Calculations on Ni5Cu4 (I4/mmm) with DFT (PBEsol) yield a lowest optical-branch frequency at the BZ center (negative for an imaginary mode) of 166.5 cm⁻¹. With SevenNet-l3i5 (machine-learned potential), we obtain for orthorhombic KSrBr3 (Cmcm) a lowest optical-branch frequency at the BZ center (negative for an imaginary mode) of 22.70 cm⁻¹. Calculations on triclinic Ag3Br2Cl2 (P-1) with vdW-DF2 yield a lowest optical-branch frequency at the BZ center (negative for an imaginary mode) of 27.25 cm⁻¹. Calculations on tetragonal ordered SnS0.2Se0.8 (I4/mmm) with PET-MAD-S 1.6 (machine-learned potential) yield a lowest optical-branch frequency at the BZ center (negative for an imaginary mode) of -101.6 cm⁻¹.